According to r2SCAN+rVV10, an inhibitor layer of aniline (bound by aniline → C6H6N* + ½ H2) on Mo(110) with a (2×1) overlayer of 0.5 ML O in threefold hollow sites (0.6 molecules per nm² in a 1.82 nm² surface cell) has an average N-Mo bond length to the surface of 2.17 angstrom, a mean Bader charge of the largest adsorbed fragment of a molecule of -0.36 e and a change in cell dipole moment relative to the uninhibited surface, positive with the positive end outward of 0.61 e Å.